In3Ga3P2As4 in P3m1
functional: r2SCAN
shear modulus (Hill average): 37.72 GPa
Young's modulus (Hill average): 95.29 GPa
elastic constant C11: 120.0 GPa
elastic constant C12: 44.70 GPa
elastic constant C13: 31.49 GPa